Computed values

Formula; Space group; System; Theory; Remark; Result
rhombohedral As3Ga4InN2; R3m, #160; (11-20) face, film 7.4 angstroms in thickness; N12; -; E_vac − E_CBM 3.61 eV
trigonal Al2C; P-3m1, #164; (11-20) face, film 4.6 angstroms in thickness; PBEsol; -; theoretical energy band gap 0.00 eV
tetragonal FeHf6Ni; I4/mmm, #139; (100) face, film 8.9 angstroms in thickness; r²SCAN; -; mean density of states in a window of roughly ±0.2 eV centred on E_F 0.941 states/eV per atom
Sr2InSbO6; C2/m; neutral O vacancy (4-fold site), 30-atom cell, from the pure elements; optPBE-vdW; doubtful: it includes the strain energy of another functional's geometry; defect formation enthalpy ΔH_f 3.77 eV
rhombohedral ordered BaSe0.5Te0.5; R-3m, #166; -; r²SCAN; -; theoretical lowest direct band-gap energy E_dir 2.370 eV
monoclinic ordered In2S1.5Se1.5; Pm, #6; -; PET-OMat-S+D3(BJ) (machine-learned potential); -; volume 24.9 Å^3/atom
CdZn2STe2; P3m1; (11-20) surface, 4.2 Å film; r²SCAN; -; E_surf 0.28 J/m²
monoclinic O6SbSr2Y; P2_1/c, #14; (010) face, film 8.8 angstroms in thickness; r²SCAN; -; theoretical energy band gap 2.78 eV
Zr2NiSi2; C2/m; -; PET-OMat-S (machine-learned potential); -; volume 16.1 Å^3/atom
triclinic Cr5Se8Tl; P-1, #2; -; HSE06; -; "theoretical largest eigenvalue gap in the neighborhood of the Fermi level 0.913 eV; theoretical energy separation between the highest filled and lowest empty states 0.913 eV; maximum site-projected spin moment 3.160 Bohr magnetons"
trigonal CLaN2O2Y; P3m1, #156; neutral vacant La site (Va_La), periodic cell with 28 atoms; PBEsol; -; "total magnetization of the cell 3 Bohr magnetons; maximum site-projected spin moment 0.492 Bohr magnetons"
orthorhombic ordered HfSn0.5Si0.5O4; Imm2, #44; -; HSE06; doubtful: it includes the strain energy of another functional's geometry; enthalpy of mixing ΔH_mix from the Immm end members Sn3SiO8 and Hf3SiO8 18.72 meV/atom
orthorhombic As4GeIn15N12; Fmm2, #42; -; r²SCAN; -; "a-axis lattice constant 14.85 Å; lattice parameter b 14.88 Å; c-axis lattice parameter 10.41 Å"
monoclinic InMgN3Si; Cc, #9; -; HSE06; -; "theoretical largest eigenvalue gap in the neighborhood of the Fermi level 3.271 eV; theoretical energy separation between the highest filled and lowest empty states 3.271 eV"
cubic IrSr2; Fm-3m, #225; (110) face, film 10.1 angstroms in thickness; rev-vdW-DF2; -; work function 2.99 eV
Ruddlesden-Popper F7K3Ni2; -; neutral vacant F site (Va_F) (site 1 of 3), periodic cell with 24 atoms; HSE06; not the ground state; "theoretical largest eigenvalue gap in the neighborhood of the Fermi level 2.738 eV; theoretical energy separation between the highest filled and lowest empty states 1.540 eV; total magnetization of the cell 7 Bohr magnetons; maximum site-projected spin moment 1.806 Bohr magnetons"
BaSrZnP2; Cmc21; (100) surface, 4.2 Å film; r²SCAN; -; E_vac − E_CBM 1.20 eV
monoclinic F2NbO8VZr2; Cm, #8; -; r²SCAN; doubtful: the cell and its end members may not have kept one structure; enthalpy of mixing ΔH_mix from the C2/m end members ZrVO4F and ZrNbO4F 14.80 meV/atom
orthorhombic CuRu6Ta5; Immm, #71; (001) face, film 13.1 angstroms in thickness; r²SCAN; -; "mean NN distance 2.615 Å; distance between the top and bottom atomic planes of the slab 11.29 Å; shortest interatomic distance 2.512 Å"
cubic CuLaRuY; F-43m, #216; (110) face, film 7.3 angstroms in thickness; r2SCAN+SOC; doubtful: it includes the strain energy of another functional's geometry; E_surf 1.08 J/m²
cubic AlCo2Mn; Fm-3m, #225; Cd substitutional on Al (Cd_Al), 1-in-8 replacement; LDA; -; "mean density of states in a window of roughly ±0.4 eV centred on E_F 0.932 states/eV per atom; spin polarization around the Fermi energy 57.71 %; total magnetization of the cell 31.39 Bohr magnetons; maximum site-projected spin moment 2.621 Bohr magnetons"
monoclinic Ga3In3SeTe5; Cm, #8; isolated sheet, 2 ML; r2SCAN+D3(BJ); doubtful; IP 5.14 eV
Na2MnTiS4; P2/m; -; v2-sregTM; -; "mean density of states in a window of roughly ±0.4 eV centred on E_F 0.315 states/eV per atom; maximum site-projected spin moment 4.120 Bohr magnetons"
ZrBr2I2; C2/c; -; r2SCAN+D3(BJ); -; direction-averaged hole mass m_h (harmonic mean) 0.761 m0
monoclinic AgMn2Pd6; C2/m, #12; -; HSE03; not the ground state; theoretical energy band gap 0.00 eV
tetragonal O4PtSn; I4_1md, #109; (110) face, film 9.3 angstroms in thickness; HISS+SOC; -; IP 8.70 eV
tetragonal Ba4BiSe2; I4_1/amd, #141; I substitutional on Se (I_Se), 1-in-8 replacement; optB88-vdW; doubtful: it includes the strain energy of another functional's geometry; substitutional energy 0.99 eV
monoclinic O2Y; C2/m, #12; (010) face, film 7.4 angstroms in thickness; LDA; -; E_vac − E_CBM 1.75 eV
S2V3; -; Ti substitutional on vanadium (Ti_V) (13-fold site) in a sheet, with 6.67% titanium; LDA; doubtful; work function 4.59 eV
trigonal GdIn3Yb2; P-3m1, #164; -; AM05+U; 4f moments left out; "mean density of states in a window of roughly ±0.4 eV centred on E_F 0.512 states/eV per atom; spin polarization around the Fermi energy 3.68 %; maximum site-projected spin moment 6.983 Bohr magnetons"
In4Au3SnBi; P3m1; Cd substituting for In (site 2 of 4), 1 in 16; r²SCAN; -; "a-axis lattice constant 4.657 Å; c-axis lattice parameter 11.87 Å; mean dopant-site bond length (CN = 4) 2.884 Å; atomic volume change ΔΩ/Ω_0 -0.322 %"
LaPt2SnP; P4/nmm; (110) surface, 4.5 Å film; HISS; -; work function 4.15 eV